Simulation summary

| Formula | Space group | System | Theory | Remark | Result |
|---|---|---|---|---|---|
| Cl + Mo system (two neutral atoms in free space) | - | lowest electronic state found, positive when Mo carries the partial positive charge | scalar-relativistic r²SCAN | - | dipole moment at R = 0.6 Å -0.12 D; dipole moment at R = 0.7 Å 3.25 D; dipole moment at R = 0.8 Å 1.16 D; dipole moment at R = 0.9 Å 2.34 D; dipole moment at R = 1 Å 1.27 D; dipole moment at R = 1.1 Å -1.17 D |
| gaseous NBr3 | - | name: nitrogen tribromide | binary-encounter-Bethe (BEB) theory on Hartree-Fock orbitals with an ωB97M-V threshold | not checked against measurements | total cross section for ionization by electron impact at 70 eV 13.1 Å²; total cross section for ionization by electron impact at 100 eV 12.5 Å²; total cross section for ionization by electron impact at 200 eV 9.53 Å²; total cross section for ionization by electron impact at 500 eV 5.42 Å²; total cross section for ionization by electron impact at 1000 eV 3.24 Å² |
| polar o-phase (Pca21) HfO2 (111) layer between two grounded Al (111) contacts | - | 6 cation monolayers, single-domain state, abrupt contacts to face-centred cubic Al strained onto the film, P defined relative to centrosymmetric cubic fluorite | r²SCAN+rVV10 | not checked against measurements | zero-field OOP polarization of the mid-film geometry (ref. cubic fluorite) 33.7 μC cm⁻²; electric displacement at the centre of the film 34.2 μC cm⁻²; out-of-plane strain ε_33 at the film's midplane (reference: bulk at the same in-plane lattice) 0.0 %; bulk ⟨Δz⟩ (mean out-of-plane polar cation–anion offset) 0.17 Å |
| non-crystalline In–Ga–Zn oxide with [In]:[Ga]:[Zn] = 5:1:3 | - | Zn atom (bonded to 5 O at 1.95 to 2.19 Å), defect-free, melt-quenched sample 4 | r²SCAN with semicore states | such values missed their lab check; a learned potential made the glass | ⁶⁷Zn quadrupole coupling constant (C_Q) 22.5 MHz |
| hydroxylated α-Al2O3 (0001) facet with bridge-bonded OH at a surface concentration of 15.3/nm² | - | O atom (in C6H15O3Si; bonded to C and Si; accepting an H bond from O; one of 3 alike) of the adsorbed product of the step O-H* + Si(OEt)4 → O-Si(OEt)3* + EtOH, adsorbed at a surface density of 0.73 × 10¹⁴ per cm² | r²SCAN on r²SCAN+rVV10 geometries | the product may have lower forms | ground-state Bader charge of O -1.39 e; Bader charge on O in the core-hole state, including the charge of the hole -0.79 e; change in adsorbate Bader electron population from the ground state to the core-hole state (overestimates electron transfer) 0.13 |
| methylated amorphous SiO2 with 2.8 × 10¹⁴ Si-CH3/cm² and 1.4 × 10¹⁴ OH/cm² (SiOCH model) | - | reaction O-H* + MoCp2H2 → O-MoH(C5H5)2* + H2 (MoCp2H2 = bis(cyclopentadienyl)dihydridomolybdenum), 10 Pa gas pressure, 1.45 nm² cell | transition-state theory on ωB97M-V//r²SCAN+rVV10 | r2SCAN+rVV10 missed its lab check on sticking probabilities; one patch of a glass that a learned potential made; the slab may have a lower form; with estimated vibrations | Arrhenius activation energy for reaction from the adsorbed state (250 °C) 1.96 eV; log10 of the first-order rate constant for reaction of the adsorbed species, in s⁻¹, at 250 °C -6.5; common logarithm of the rate coefficient for the reverse process (per second) at 250 °C -4.0; decadic logarithm of the reaction probability per incident molecule at 250 °C -15.7 |
| gas-phase ion-pair formation e⁻ + EtCp → C5H4⁻ (SMILES [C]1C=CC=C1) + C2H5⁺ + e⁻ | - | parent molecule: ethylcyclopentadienyl radical | ωB97M-V//ωB97X-D3(BJ) | not checked against measurements | reaction threshold energy from thermochemistry at 0 K 10.74 eV |
| [Cu(CN)4]³⁻ dissolved in water | - | tetrahedral, singlet, ligand bound by 4 C; ligand, in any protonation state: cyanide | ωB97M-V/SMD//B3LYP-D4 with no outer waters | - | Cu IAO atomic charge 0.72 e; mean q_IAO per CN ligand -0.93 e |
| bare (110)-oriented tungsten surface | - | ordered monolayer of the amine C8H19N (R-NH2 → RNH2*, R = octyl) | r²SCAN+rVV10 on rev-vdW-DF2 geometries | this kind of calculation missed its lab check | surface coverage that minimizes the energy per molecule (out of 3.54, 4.04 and 4.72) 3.54 molecules/nm² |
| tetragonal (P42/nmc) Hf0.5Zr0.5O2 with Ce on 18.8% of the cation sites | - | stress-free, one quasi-random Hf13Zr13Ce6O64 cell | r²SCAN+rVV10 | not checked against measurements; the tetragonal cell is distorted, and is tetragonal only on average | Hill average of the bulk modulus, K_H 212 GPa; G_H 71 GPa |
| bromellite (beryllium oxide) | - | Si_Be, direction-averaged, at a neutral defect density of 1e20 cm^-3 | HSE06 (partly with r²SCAN force constants) + T-matrix and Boltzmann transport | the same calculation in r2SCAN missed its lab check | reduction in lattice thermal conductivity at 300 K 65 %; Δ(1/κ) at 300 K 4.8 m K/kW |
| silicon | Fd-3m | ordered alloy with arsenic at a site fraction x = 1/32 on the silicon sublattice, cell formula Si31As, SG I-43m, charge 0, tensile axis [111], other σ_ij = 0 | DFT-r2SCAN | run without spin, though a magnetic state lies lower at the highest stress | tensile Cauchy stress σ at a strain of 15% 18.5 GPa; tensile Cauchy stress σ at a strain of 17.5% 18.9 GPa; tensile Cauchy stress σ at a strain of 18.2% 18.9 GPa; tensile Cauchy stress σ at a strain of 18.8% 18.7 GPa; tensile Cauchy stress σ at a strain of 19.4% 18.7 GPa; tensile Cauchy stress σ at a strain of 20% 17.8 GPa |
| gas-phase dissociative ionization e⁻ + InCl(NMe2) → In(NMe2) + Cl⁺ + 2 e⁻ | - | - | PBE0-D3(BJ)//ωB97X-D3(BJ) | not checked against measurements | reaction threshold energy from thermochemistry at 0 K 15.50 eV |
| non-crystalline In–Ga–Zn oxide with [In]:[Ga]:[Zn] = 2:1:3 | - | In atom (neighbours O at 2.08, 2.13, 2.13, 2.15, 2.16 and 2.56 Å; nearest metal Zn at 2.99 Å; 4.53 Å from the defect) at an O vacancy holding one H (charge 0; as H on metal; the missing O was bonded to 1 In and 3 Zn; nearest metals Zn at 1.9 Å, Zn at 2.2 Å, In at 2.2 Å, Zn at 2.4 Å and Zn at 3.2 Å) | DFT-r2SCAN | not checked against measurements; a learned potential made the glass; it may ionize in a larger cell; this method's Ga and In couplings were 30 to 70% too small in two measured radicals; the isotropic part lacks core polarization; this form is never the stable one in HSE06 | ¹¹⁵In Fermi contact hyperfine coupling 105 MHz; ¹¹⁵In hyperfine coupling tensor principal component (smallest in magnitude) 102 MHz; second-strongest principal hyperfine coupling to the indium-115 nucleus 102 MHz; ¹¹⁵In A-tensor principal value (largest by absolute value) 112 MHz |
| monoclinic hafnium oxide | - | N_i-Sn_Hf associate, charge +2, C1 symmetry, local vibrational mode: the 2nd highest of 2, an asymmetric O-N-O stretch | DFT-r2SCAN | its lab check passed, but had no case like this | isotopic shift in harmonic frequency on replacing the defect's ¹⁴N with ¹⁵N -19.1 1/cm |
| Ru(0001) with one hcp-bound O atom per four top-layer Ru atoms (2×2 periodicity) | - | surface O atom (bonded to C of the adsorbate; 1.9 Å above the adsorbate-free surface's top heavy atom) beside reacted CF (split into CO (with O from the slab, on Ru) and F (on Ru)), adsorbed at a surface density of 0.99 × 10¹⁴ per cm² | r²SCAN ΔSCF on r²SCAN+rVV10 geometries | its lab check passed, but had no case like this; other products may be lower | O 1s core-level binding energy relative to E_F (calibrated against one experimental peak) 531.78 eV |
| antipolar HfO2 (orthorhombic, Pbca, No. 61) with cation-site occupancies of 6.25% Gd and 3.12% Ce and a compensating O-site vacancy fraction of 1.56% | - | stress-free, Hf29Gd2CeO63 SQS supercell, one configuration | r²SCAN+rVV10 | - | crystal volume per cation-sublattice site 33.69 Å³ |
| beta-Si3N4 | P63/m | B on Si's site next to P on Si's site, in its lowest form at each charge | DD-r²SCAN | the pair may not be bound; its two charges lie on unlike sites or axes; not checked against measurements | transition level ε(0/2−) measured from the VBM 5.06 eV; ∂(ε(0/-2) − E_VBM)/∂P 17 meV/GPa; shift per unit pressure of the (0/-2) trap depth measured from the conduction band edge, E_C − E_T -3 meV/GPa |
| zinc blende gallium arsenide | - | V_Ga-N_As associate, charge -1, spin 1, about Cs symmetry, nucleus: Ga with 4 As at 2.44 to 2.47 Å, 2.44 Å from the atom with the most spin, mean of 2 alike | DFT-HSE06 | the isotropic part lacks core polarization | smallest-magnitude principal value of the ⁶⁹Ga hyperfine tensor -20.6 MHz; ⁶⁹Ga principal hyperfine coupling constant (second largest in magnitude) -25.4 MHz; largest-magnitude principal value of the ⁶⁹Ga hyperfine tensor -26.9 MHz |
| surface reaction NH3_ads → NH2_ads + H_ads on Al3Sc(111), Al/Sc termination | - | - | harmonic transition-state theory on rev-vdW-DF2 | this method missed its lab check on barriers | 200 °C forward rate constant, log10(k/s⁻¹) 0.7; 300 °C forward rate constant, log10(k/s⁻¹) 2.6; 400 °C forward rate constant, log10(k/s⁻¹) 4.0; log10(k_rev/s⁻¹) at 300 °C, per site at unit coverages -1.2; common logarithm of the reaction probability per molecule striking the surface from the gas at 300 °C -4.1 |
| perovskite polymorph of SrSnO3 | - | (001) epitaxial film at a biaxial misfit strain of -2%, P21/m phase | r²SCAN+rVV10 | not checked against measurements | effective number of neighbours coordinating tin 6; Δr_max(Sn) from the ideal site 0.00 Å; Δr_max(O) from the ideal site 0.44 Å |
| 3C-SiC | F-43m | Re on Si's site | G₀W₀@r²SCAN + r²SCAN relaxation energies | spin-orbit coupling matters here, and is left out; less sure for a partly filled d or f shell; a charge may not be stable; an unsure finite-size correction; not converged with the cell's size; not checked against measurements | transition level ε(3+/2+) measured from the VBM -0.02 eV |
| gas-phase reaction WCl5 + Si(OH)2(OSiH3)2 → W(OSi(OH)(OSiH3)2)Cl4 + HCl | - | second reactant: a molecular model of a geminal silanol; surface modeled: silica | PBE0-D3(BJ)//ωB97X-D3(BJ) | not checked against measurements; strong spin-orbit coupling is left out | 298 K activation enthalpy for the doublet channel measured from the separated-reactant asymptote -22.3 kJ mol⁻¹ |
| SiCl2N(CH3)2 on Co/Si-terminated CoSi(100) | - | - | rev-vdW-DF2 | - | net Bader charge of the adsorbate -0.33 e; change in work function due to adsorption of one adsorbate per 1.17 nm² -0.24 eV; highest adsorbate normal-mode frequency (harmonic approximation) 3051 1/cm |